According to HSE06 ΔSCF on r2SCAN+rVV10 geometries, a surface Ge atom (bonded to H and 2 Ge, and to N of the adsorbate; level with the adsorbate-free surface's top heavy atom) beside reacted NF3 (split into F2N (on Ge) and F (on Ge)) on Ge(100)-(2×1) with the dangling bond of every dimer atom saturated by one H (0.78 nm⁻² coverage) (remark: a 3p hole stands in for the 3d one; other products may be lower) has a Ge 3d5/2 BE (vs. E_vac of the adsorbate-free surface, one-point calibration to experiment) of 34.24 eV and a XPS chemical shift of Ge 3d5/2 from the substrate component of 0.54 eV.